{"compound": "gamma-trisilicon tetranitride", "measured": "band gap = 5.05 eV (γ, spinel)", "method": "DD-RSH-CAM", "theoretical widest gap in the density of states around E_F [eV]": 5.544, "theoretical gap between the highest occupied and lowest unoccupied levels [eV]": 5.544}
{"compound": "intermetallic NbRh2Al", "system": "thin film exposing the (110) face, about 8 Å thick, with cadmium in place of the outermost aluminum", "method": "HSE", "work function Φ [eV]": 4.47}
{"compound": "Sc6As3PS2", "space_group": "C2/m", "system": "neutral interstitial Sc (Sc_{i}), 36-atom supercell", "method": "rev-vdW-DF2", "electronic density of states near the Fermi level (within about 0.4 eV) [states/eV per atom]": 0.435}
{"compound": "disilicon carbide", "space_group": "Cm", "system": "N substituting for C (N_{C}) (site 3 of 4), N doping level: 25%", "method": "HSE", "electronic density of states near the Fermi level (within about 0.4 eV) [states/eV per atom]": 0.092}
{"compound": "ZrNb2N3", "space_group": "R32", "system": "neutral C interstitial, 48-atom cell", "method": "GGA-PBEsol", "electronic density of states near the Fermi level (within about 0.4 eV) [states/eV per atom]": 0.323}
{"compound": "tantalum zirconium sulfide TaZrS4", "space_group": "P2/m", "system": "Sb substituting for S (Sb_{S}) (next to 2 Ta and 1 Zr), 1 out of 16", "method": "HISS", "remark": "doubtful: the average over energy may be far from the value at the Fermi level itself, and can even change the other way", "electronic density of states near the Fermi level (within about 0.4 eV) [states/eV per atom]": 0.226}
{"compound": "NiVO4", "space_group": "Imma", "system": "Ti substituting for V, 1 in 6", "method": "optPBE-vdW", "remark": "doubtful: the moment doesn't fit the electron count, so bands are partly filled on this k-mesh", "theoretical gap between the highest occupied and lowest unoccupied levels [eV]": 0.000}
{"compound": "MgInAl", "space_group": "P4/nmm", "system": "(100) surface, 10.8 Å film", "method": "r²SCAN+rVV10", "γ_surf [J/m²]": 0.77}
{"compound": "calcium iron nitride Ca2FeN2", "space_group": "C2/m", "method": "r²SCAN", "remark": "not the ground state", "electronic density of states near the Fermi level (within about 0.2 eV) [states/eV per atom]": 0.207, "spin polarisation in the vicinity of the Fermi level [%]": -46.67, "largest local spin magnetic moment μ_spin [Bohr magnetons]": 1.723}
{"compound": "hafnium tantalum boride HfTaB4", "space_group": "P6/mmm", "method": "HSE", "electronic density of states near the Fermi level (within about 0.2 eV) [states/eV per atom]": 0.182}
{"compound": "LaIr2GeSi", "space_group": "I4mm", "system": "(100)-oriented surface, 8.3 Å thick layer", "method": "HSE", "theoretical band gap E_g [eV]": 0.00}
{"compound": "La2AsSe", "space_group": "R-3m", "method": "r²SCAN", "electronic density of states near the Fermi level (within about 0.4 eV) [states/eV per atom]": 0.410}
{"compound": "In3GaSe3S", "space_group": "Pmc21", "system": "free-standing 2D crystal, 1 monolayer", "method": "r²SCAN+D3(BJ)", "remark": "doubtful", "EA [eV]": 4.23}
{"compound": "SrAg2AuGa4", "space_group": "I4/mmm", "method": "MACE-MPA-0 (machine-learned potential)", "shear modulus (VRH average) [GPa]": 12.96, "modulus of elasticity (Hill average) [GPa]": 36.04, "maximum phonon frequency at Γ (simulation cell) [cm⁻¹]": 162.7, "mixing energy relative to SrAg3Ga4 and SrAu3Ga4 in the P4/mmm structure [meV per atom]": -2.832, "ν_H": 0.391, "v_L (polycrystal) [km s⁻¹]": 3.121}
{"compound": "intermetallic WRh3", "space_group": "Pmmn", "system": "(100)-oriented surface, 6.5 Å thick layer", "method": "r²SCAN", "mean nearest-neighbor separation [Å]": 2.604, "z_max − z_min of the slab's atomic positions [Å]": 4.372, "shortest interatomic contact [Å]": 2.567}
{"compound": "intermetallic BaInBi4", "space_group": "F-43m", "system": "Mg substituting for In (Mg_{In}), 1 out of 4", "method": "HSE", "remark": "doubtful", "electronic density of states near the Fermi level (within about 0.4 eV) [states/eV per atom]": 0.526}
{"compound": "TaNb2As", "space_group": "I-4", "system": "(100) surface, 10.3 Å film", "method": "GGA-PBEsol", "electronic density of states near the Fermi level (within about 0.2 eV) [states/eV per atom]": 0.817}
{"compound": "bixbyite-type vanadium trioxide", "system": "Co substituting for vanadium (Co_{V}) (site 1 of 2), 1 out of 16", "method": "r²SCAN+rVV10", "remark": "doubtful: it includes the strain energy of another functional's geometry", "substitution energy [eV]": 2.91}
{"compound": "intermetallic Sr2AuAl", "space_group": "R3m", "method": "GGA-PBEsol", "lowest zone-center optical phonon frequency (negative if imaginary) [cm⁻¹]": 75.80}
{"compound": "scandium bismuth telluride Sc3Bi2Te", "space_group": "C2/c", "method": "WC", "electronic density of states near the Fermi level (within about 0.4 eV) [states/eV per atom]": 0.522}
{"compound": "intermetallic TiCoAl4", "space_group": "Amm2", "method": "HSE", "electronic density of states near the Fermi level (within about 0.2 eV) [states/eV per atom]": 0.409}
{"compound": "CdHgSSe", "space_group": "Cm", "system": "As substituting for S (As_{S}) (site 1 of 4), 1 out of 8", "method": "SOGGA", "theoretical gap between the highest occupied and lowest unoccupied levels [eV]": 0.000}
{"compound": "scandium indium nitride Sc2InN3", "space_group": "Cmcm", "method": "vdW-DF3-opt1", "theoretical widest gap in the density of states around E_F [eV]": 0.742, "theoretical gap between the highest occupied and lowest unoccupied levels [eV]": 0.742}
{"compound": "scandium chromium carbide Sc2CrC2", "space_group": "C2/m", "method": "MACE-MPA-0 (machine-learned potential)", "remark": "without LO-TO splitting", "highest phonon wavenumber at q = 0 (without LO–TO splitting) [cm⁻¹]": 677}